Compound & Symmetry & System & Theory & Remark & Result \\
\hline
gaseous CoH(iPr-amd) & - & name: (N,N'-diisopropylacetamidinato)hydridocobalt & binary-encounter-Bethe (BEB) theory on G0W0 levels//ωB97X-D3(BJ) & not checked against measurements & maximum total electron-impact ionization cross section 30.3 Å²; electron kinetic energy at the ionisation cross-section peak (E$_{peak}$) 80 eV \\
amorphous InGaZnO_x (In/Ga/Zn molar ratio 2/1/2) & - & O atom (bonded to 2 In, 1 Ga and 1 Zn; 3.06 Å from the defect) at an O vacancy holding one H (charge +1; as H on metal; the missing O was bonded to 1 In and 3 Zn; nearest metals Zn at 1.9 Å, Zn at 2.3 Å, Zn at 2.5 Å, In at 2.8 Å and Zn at 3.8 Å) & DFT (r2SCAN) & such values missed their lab check; a learned potential made the glass & ¹⁷O quadrupolar coupling constant C_Q -2.03 MHz; EFG asymmetry parameter η 0.30 \\
α-alumina & R-3c & platinum interstitial, μ$_{tot}$(q = 0) = 0 μB, μ$_{tot}$(q = -1) = 1 μB, q = 0 in a metastable atomic configuration & hybrid DFT (HSE06) & one charge is never the lowest (negative U) & acceptor level (-/0) above E$_{v}$ 6.38 eV; acceptor level (-/0) below E$_{c}$ 1.73 eV \\
Ge(100)-(2×1):H with one H per dimer atom & - & etch step (*Ge)2(*GeH)GeCl + H2O(g) → (*Ge)2GeCl(OH) + *GeH2 (H2O breaking the Ge-Ge dimer bond), simulation cell of 1.28 nm² & transition-state theory on RPBE//r²SCAN+rVV10 & r2SCAN+rVV10 missed its lab check on barriers & log10 of the rate of passage through the TS in s⁻¹ per free site from the gas-phase reactant at 1 Torr and 25 °C -22.2; log10 of the rate of passage through the TS in s⁻¹ per free site from the gas-phase reactant at 1 Torr and 250 °C -11.5; log10 of the rate of passage through the TS in s⁻¹ per free site from the gas-phase reactant at 1 Torr and 600 °C -5.8 \\